Calculated properties

With GGA-PBEsol, we obtain for RuTa2W (Fm-3m, no. 225) a resistivity at 300 K of a square wire 8 nm wide of 33.6 μΩ cm.